DFT results

tetragonal beryllium lead sulfide (BePb₃S₄) (No. 121) | r²SCAN | volume per atom 28.8 Å^3/atom
ZnAl2O4 spinel (Fd-3m) | MGGAC (remark: doubtful) | hole effective mass (harmonic mean over directions) 0.953 m₀
triclinic C₃₄H₄₂N₆NiS₄ (No. 2) | HSE06+D3(BJ) | calculated minimum direct band gap 1.318 eV
orthorhombic lead titanium tin oxide (PbTi₂SnO₆) (No. 38), uniaxially strained by -1% along [100] | HSE | maximum distance from Pb to its first-shell neighbors 2.701 Å | average lateral strain 0.521 %
CuAsN2 (Fdd2), I-42d order | r²SCAN | strong-absorption edge at α = 10 × 10⁴ cm⁻¹ 2.046 eV | reflectivity at 589 nm 29.98 % | real refractive index (589 nm) 3.330 | 589 nm extinction coefficient 0.525 | real refractive index (193 nm) 2.245 | 193 nm extinction coefficient 1.407
orthorhombic calcium zinc oxide (CaZnO₂) (No. 59), (001) plane strained biaxially by -1.2% | HSE06@PBE | calculated energy gap 4.30 eV
trigonal lead bismuth oxide (PbBi₂O₆) (No. 162) | PET-OMat-S (machine-learned potential) | elastic tensor component C44 32.19 GPa | Poisson's ratio from the Hill-averaged bulk and shear moduli 0.301 | polycrystalline P-wave velocity 3.865 km s⁻¹ | polycrystalline shear wave velocity 2.062 km s⁻¹ | Debye temperature Θ_D from the average sound velocity 268.0 K
monoclinic cadmium zinc telluride (CdZnTe₂) (No. 6) | HSE | calculated minimum direct band gap 1.768 eV